- K6Na2MnW6O24·12H2O (R-3m): r²SCAN+U nearest-neighbour bond length d(O–H) 0.97 Å, nearest-neighbour bond length d(W–O) 1.76 Å, nearest-neighbour bond length d(Mn–O) 1.93 Å, nearest-neighbour bond length d(Na–O) 2.35 Å, nearest-neighbour bond length d(K–O) 2.82 Å
- K3Ag (Fm-3m): r²SCAN nearest-neighbour bond length d(K–Ag) 3.86 Å, first-neighbor distance r(K–K) 3.86 Å
- tetragonal Sr2Zn4In3Ga (P-4m2, #115): r²SCAN nearest-neighbour bond length d(Zn–In) 2.67 Å, nearest-neighbour bond length d(Zn–Ga) 2.70 Å, nearest-neighbour bond length d(Sr–Zn) 3.45 Å
- orthorhombic Fr2Li2HfPo4 (C222, #21): r²SCAN+rVV10 nearest-neighbour bond length d(Hf–Po) 2.80 Å, nearest-neighbour bond length d(Li–Po) 2.88 Å, nearest-neighbour bond length d(Fr–Po) 4.07 Å
- orthorhombic SrSn (Cmcm, #63): r²SCAN first-neighbor distance r(Sn–Sn) 2.94 Å, nearest-neighbour bond length d(Sr–Sn) 3.46 Å
- Rb2NaCmF6 (I4/m): r²SCAN shortest Cm–F bond length 2.26 Å, nearest-neighbour bond length d(Na–F) 2.28 Å, nearest-neighbour bond length d(Rb–F) 2.89 Å
- rhombohedral CoNi2IrAl4 (R-3m, #166): r²SCAN nearest-neighbour bond length d(Co–Al) 2.46 Å, nearest-neighbour bond length d(Ni–Al) 2.47 Å, nearest-neighbour bond length d(Ir–Al) 2.54 Å
- tetragonal Hf2Cu2Ga (P4/mbm, #127): r²SCAN first-neighbor distance r(Cu–Cu) 2.41 Å, nearest-neighbour bond length d(Cu–Ga) 2.55 Å, nearest-neighbour bond length d(Hf–Cu) 2.67 Å
- tetragonal ZrTaSn (I4/mmm, #139): r²SCAN first-neighbor distance r(Ta–Ta) 2.87 Å, nearest-neighbour bond length d(Zr–Sn) 2.91 Å
- monoclinic Hg2RhV2S6 (C2/m, #12): r²SCAN+rVV10 nearest-neighbour bond length d(V–S) 2.31 Å, nearest-neighbour bond length d(Rh–S) 2.38 Å, first-neighbor distance r(Hg–Hg) 2.77 Å
- CaCoRhSi2 (I-4m2): r²SCAN nearest-neighbour bond length d(Co–Si) 2.32 Å, nearest-neighbour bond length d(Rh–Si) 2.32 Å, nearest-neighbour bond length d(Ca–Si) 3.09 Å
- rhombohedral Ba2Pt5Au12 (R-3m, #166): r²SCAN nearest-neighbour bond length d(Pt–Au) 2.75 Å, first-neighbor distance r(Pt–Pt) 2.81 Å, nearest-neighbour bond length d(Ba–Pt) 3.29 Å
- monoclinic CoVO4 (C2/m, #12): r²SCAN+U nearest-neighbour bond length d(V–O) 1.63 Å, nearest-neighbour bond length d(Co–O) 1.87 Å
- monoclinic CsTlTiTe3 (C2/c, #15): r²SCAN+rVV10 nearest-neighbour bond length d(Ti–Te) 2.59 Å, nearest-neighbour bond length d(Tl–Te) 3.25 Å, nearest-neighbour bond length d(Cs–Te) 3.79 Å
- triclinic Pd2Ag13 (P-1, #2): r²SCAN nearest-neighbour bond length d(Pd–Ag) 2.83 Å, first-neighbor distance r(Ag–Ag) 2.85 Å
- monoclinic RbUPuO6 (C2/m, #12): r²SCAN nearest-neighbour bond length d(U–O) 2.02 Å, nearest-neighbour bond length d(Pu–O) 2.09 Å, nearest-neighbour bond length d(Rb–O) 3.14 Å
- Ag5Cr2F12 (C2/m): r²SCAN+U nearest-neighbour bond length d(Cr–F) 1.87 Å, nearest-neighbour bond length d(Ag–F) 2.14 Å
- LaZn2InAl (I-4m2): r²SCAN first-neighbor distance r(Zn–Zn) 2.43 Å, nearest-neighbour bond length d(Zn–Al) 2.69 Å, nearest-neighbour bond length d(Zn–In) 2.69 Å, nearest-neighbour bond length d(La–Zn) 3.30 Å
- orthorhombic PrNiGe3 (Cmmm, #65): r²SCAN nearest-neighbour bond length d(Ni–Ge) 2.35 Å, nearest-neighbour bond length d(Pr–Ge) 3.12 Å
- IrPt6Zn (C2/m): r²SCAN nearest-neighbour bond length d(Pt–Zn) 2.73 Å, nearest-neighbour bond length d(Ir–Pt) 2.75 Å, first-neighbor distance r(Pt–Pt) 2.75 Å
- rhombohedral MnTi3S8 (R-3m, #166): r²SCAN+rVV10 nearest-neighbour bond length d(Mn–S) 2.36 Å, nearest-neighbour bond length d(Ti–S) 2.41 Å
- monoclinic Rb2Co2PdS4 (C2/m, #12): r²SCAN nearest-neighbour bond length d(Co–S) 2.21 Å, nearest-neighbour bond length d(Pd–S) 2.36 Å, nearest-neighbour bond length d(Rb–S) 3.40 Å
- orthorhombic CaMnSiO4 (Cmcm, #63): r²SCAN+U nearest-neighbour bond length d(Si–O) 1.62 Å, nearest-neighbour bond length d(Mn–O) 2.04 Å, nearest-neighbour bond length d(Ca–O) 2.33 Å
- trigonal Cs2Ce2TeS3 (P3m1, #156): r²SCAN+rVV10 nearest-neighbour bond length d(Ce–S) 2.89 Å, nearest-neighbour bond length d(Ce–Te) 3.17 Å, nearest-neighbour bond length d(Cs–S) 3.52 Å
- trigonal RhCu3Al6 (P3m1, #156): r²SCAN nearest-neighbour bond length d(Cu–Al) 2.43 Å, nearest-neighbour bond length d(Rh–Al) 2.45 Å
- triclinic NaSn(BF4)F2 (P1, #1): r²SCAN nearest-neighbour bond length d(B–F) 1.39 Å, nearest-neighbour bond length d(Sn–F) 2.05 Å, nearest-neighbour bond length d(Na–F) 2.32 Å
- triclinic C6H16Br6N4O4Re (P-1, #2): r²SCAN+rVV10 nearest-neighbour bond length d(H–O) 0.97 Å, nearest-neighbour bond length d(N–H) 1.03 Å, nearest-neighbour bond length d(H–C) 1.08 Å, nearest-neighbour bond length d(N–C) 1.34 Å, nearest-neighbour bond length d(H–Br) 2.40 Å, nearest-neighbour bond length d(Re–Br) 2.52 Å
- monoclinic LiMgCl3 (C2/m, #12): r²SCAN nearest-neighbour bond length d(Mg–Cl) 2.49 Å, nearest-neighbour bond length d(Li–Cl) 2.52 Å
- hexagonal LaZn3Sb3 (P63/mmc, #194): r²SCAN+rVV10 nearest-neighbour bond length d(Zn–Sb) 2.58 Å, nearest-neighbour bond length d(La–Sb) 3.24 Å
- tetragonal GdTc2P2 (I4/mmm, #139): r²SCAN nearest-neighbour bond length d(Tc–P) 2.35 Å, nearest-neighbour bond length d(Gd–Tc) 3.17 Å
- ScTiCuZn (F-43m): r²SCAN nearest-neighbour bond length d(Sc–Cu) 2.77 Å, nearest-neighbour bond length d(Ti–Cu) 2.77 Å, nearest-neighbour bond length d(Ti–Zn) 2.77 Å
- tetragonal CaBiUO2 (I4mm, #107): r²SCAN nearest-neighbour bond length d(U–O) 2.20 Å, nearest-neighbour bond length d(Ca–O) 2.35 Å, nearest-neighbour bond length d(Ca–Bi) 3.54 Å